TiNb2Ru4Al (space group R-3m), neutral antisite Ti on the Nb sublattice (TiNb), 32-atom supercell | MS0 | density of states within about 0.4 eV of the Fermi energy: 0.411 states/eV per atom
CaCO3-IIIb (space group P-1), neutral C vacancy (site 2 of 2), 40-atom cell, from the pure elements | DFT-r2SCAN (remark: doubtful) | defect formation enthalpy ΔHf: 6.75 eV
HfZr2N (space group Cmc21) | DFT-PBEsol (remark: without LO-TO splitting) | highest optical phonon frequency at Γ: 531 1/cm
CoAgCu (space group P2/m) | DFT-r2SCAN | calculated band gap Eg: 0.00 eV
Ta2Sn3Se10 (space group P-1), In replacing Sn (InSn) (site 1 of 2), 1-in-6 replacement | HSE06+D3(BJ) | substitution energy: 0.17 eV
A-site-ordered perovskite YCr4Cu3O12, Mn replacing Cr (MnCr), 1-in-8 replacement | DFT-r2SCAN (remark: doubtful) | density of states within about 0.4 eV of the Fermi energy: 0.423 states/eV per atom | spin polarization near EF: 22.79 % | net magnetic moment of the simulation cell (spin only): 14.76 Bohr magnetons | largest on-site spin moment: 2.593 Bohr magnetons
Zr5AlSb3 (space group P63/mcm) | r²SCAN+SOC | density of states within about 0.4 eV of the Fermi energy: 0.434 states/eV per atom
Pd3Se4 (space group R-3m) | DFT-HSE06 | density of states within about 0.4 eV of the Fermi energy: 0.307 states/eV per atom